{"formula": "Th2N2Te", "sg": "I4/mmm", "xc": "HSE06", "calculated Eg (direct) [eV]": 2.38}